Relaxed structures from a DFT study of Ge on Ga's site next to Ti on Ga's site in Ga2O3 (C2/m); on the Ga site with 4 O at a mean 1.84 Å and the Ga site with 6 O at a mean 2.00 Å

They can include metastable forms, forms that only their symmetry keeps from distorting, and reference structures, such as a clean host or a free molecule. Many lattices were held, and may come from another functional. Learned potentials proposed many of the starting structures, and made any amorphous part.

A supercell with the defect (66 Ga, 1 Ge, 102 O and 1 Ti atoms, charge +1, net moment 1 μB), relaxed in HSE06:
170
Lattice="-3.3507 -4.5598 -11.2842 -1.3888 -12.1593 5.641 -10.8679 6.0797 -5.6454" pbc="T T T"
Ga -13.518 1.519 -15.269
O -13.069 -4.551 -13.491
O -13.059 -1.514 -13.494
O -13.06 1.527 -13.494
Ga -10.168 -3.037 -12.956
Ga -10.17 -0.003 -12.95
O -9.183 -4.557 -12.658
O -9.182 -1.52 -12.658
Ga -13.413 -6.063 -12.337
Ga -13.407 -3.028 -12.34
Ga -13.399 0.005 -12.338
O -5.384 -4.559 -11.656
O -11.51 -3.024 -11.656
O -11.511 0.007 -11.65
O -11.514 -6.013 -11.643
O -13.587 -7.59 -10.916
O -7.433 -6.077 -10.931
O -13.566 -4.561 -10.911
O -7.443 -3.042 -10.924
O -13.564 -1.518 -10.925
Ti -11.662 -7.625 -10.257
Ga -11.665 -4.515 -10.279
Ga -11.673 -10.679 -10.249
Ga -5.544 -6.079 -10.242
Ga -5.559 -3.042 -10.24
Ga -11.677 -1.506 -10.246
Ga -11.682 1.511 -10.23
O -9.74 -7.594 -9.897
O -3.639 -6.08 -9.913
O -9.767 -4.566 -9.899
O -9.768 -1.518 -9.913
O -9.772 1.521 -9.909
Ga -8.757 -9.134 -9.621
Ga -8.743 -6.066 -9.626
Ga -8.781 -3.037 -9.627
Ga -8.782 0.001 -9.621
O -12.014 -12.181 -9.082
O -12.027 -9.184 -9.065
O -5.905 -7.593 -9.075
O -5.903 -4.562 -9.08
O -12.014 -3.034 -9.087
O -5.906 -1.523 -9.08
O -12.025 -0.003 -9.076
O -12.03 3.027 -9.069
O -12.022 -6.026 -8.993
O -8.326 -12.155 -7.847
O -8.361 -9.101 -7.837
O -8.347 -6.077 -7.839
O -8.361 -3.056 -7.842
O -8.33 -0.009 -7.846
Ga -5.437 -13.671 -7.292
Ga -5.441 -10.63 -7.301
Ga -11.598 -9.144 -7.301
Ga -5.424 -7.593 -7.308
Ge -11.573 -6.066 -7.305
Ga -5.423 -4.557 -7.311
Ga -11.594 -3.028 -7.314
Ga -5.452 -1.522 -7.308
Ga -11.566 -0.004 -7.302
Ga -11.565 3.032 -7.294
O -10.639 -7.541 -7.056
O -4.453 -12.15 -7.009
O -10.58 -10.633 -7.002
O -4.447 -9.115 -7.01
O -4.439 -6.075 -7.016
O -10.624 -4.61 -7.022
O -4.447 -3.031 -7.016
O -10.587 -1.534 -7.009
O -10.578 1.512 -7.013
O -10.581 4.557 -7.032
Ga -8.663 -13.679 -6.696
Ga -8.669 -10.639 -6.686
Ga -8.636 -7.592 -6.674
Ga -8.631 -4.562 -6.672
Ga -2.54 -3.039 -6.692
Ga -8.674 -1.523 -6.687
Ga -8.669 1.514 -6.69
O -12.854 -6.077 -6.085
O -6.779 -13.676 -6.003
O -6.784 -10.625 -6.007
O -12.909 -9.109 -5.996
O -6.765 -7.591 -6.007
O -6.762 -4.563 -6.008
O -6.786 -1.534 -6.007
O -6.781 1.512 -6.008
O -8.834 -12.152 -5.28
O -8.843 -9.092 -5.29
O -8.839 -6.081 -5.291
O -2.697 -4.552 -5.279
O -8.84 -3.062 -5.283
O -2.681 -1.495 -5.282
O -8.835 -0.01 -5.28
O -8.833 3.035 -5.284
Ga -6.954 -12.157 -4.594
Ga -6.939 -9.117 -4.595
Ga -13.072 -7.631 -4.57
Ga -6.925 -6.083 -4.591
Ga -6.933 -3.041 -4.596
Ga -6.944 -0.006 -4.599
Ga -6.937 3.024 -4.6
O -5.037 -15.205 -4.273
O -5.044 -12.152 -4.267
O -5.03 -9.115 -4.268
O -11.159 -7.602 -4.305
O -5.02 -6.081 -4.268
O -11.156 -4.555 -4.285
O -5.021 -3.038 -4.273
O -11.159 -1.52 -4.261
O -5.028 -0.005 -4.279
O -11.16 1.524 -4.269
Ga -4.073 -13.678 -3.981
Ga -4.048 -10.636 -3.981
Ga -10.17 -9.121 -3.979
Ga -4.033 -7.6 -3.98
Ga -10.177 -6.082 -3.983
Ga -4.035 -4.56 -3.98
Ga -10.166 -3.036 -3.969
Ga -4.036 -1.519 -3.986
Ga -10.173 0.004 -3.982
Ga -10.166 3.041 -3.983
O -7.299 -10.633 -3.442
O -7.284 -7.598 -3.44
O -7.28 -4.563 -3.447
O -7.287 -1.526 -3.44
O -7.282 1.511 -3.441
O -3.582 -13.674 -2.211
O -3.587 -10.642 -2.205
O -9.716 -9.124 -2.209
O -3.57 -7.607 -2.206
O -9.722 -6.093 -2.217
O -3.586 -4.56 -2.204
O -9.706 -3.039 -2.192
O -3.58 -1.522 -2.212
O -3.573 1.519 -2.213
Ga -6.839 -10.637 -1.669
Ga -6.823 -7.604 -1.665
Ga -6.821 -4.572 -1.674
Ga -6.827 -1.511 -1.668
O -5.855 -12.16 -1.381
O -5.837 -9.127 -1.376
O -5.83 -6.088 -1.379
O -11.968 -4.558 -1.388
O -5.854 -3.04 -1.36
Ga -3.958 -12.158 -1.061
Ga -3.922 -6.084 -1.051
Ga -10.059 -4.579 -1.06
Ga -3.929 -3.041 -1.054
Ga -3.92 0.002 -1.057
Ga -3.93 -9.119 -1.048
Ga -10.059 -7.61 -1.048
O -2.036 -9.131 -0.356
O -8.163 -7.616 -0.369
O -2.035 -6.084 -0.358
O -8.165 -4.622 -0.382
O -2.039 -3.041 -0.359
O -4.069 -10.665 0.361
O -4.086 -7.609 0.362
O -10.226 -6.087 0.352
O -4.087 -4.56 0.359
Ga -2.2 -4.552 1.048
Ga -2.202 -10.604 1.075
Ga -2.203 -7.583 1.055
O -6.409 -9.13 1.363
O -6.406 -6.084 1.373
Ga -5.426 -10.648 1.656
Ga -5.426 -7.608 1.661
O -2.514 -12.158 2.177
O -2.548 -9.103 2.217
O -2.555 -6.067 2.21
Ga -2.086 -12.16 3.971
